DFT results

| Formula | Space group | Theory | Valence spin splitting [meV] | Valence spin splitting coefficient α [eV Å] | Conduction spin splitting [meV] | Conduction spin splitting coefficient α [eV Å] |
|---|---|---|---|---|---|---|
| tetragonal Ba₃TiO₅ | I4/mcm, #140 | r²SCAN + SOC | 0.00 | 0.00 | 0.00 | 0.00 |
| rhombohedral CuAsS₂ | R3̄, #148 | r²SCAN + SOC | 0.00 | 0.00 | 0.00 | 0.00 |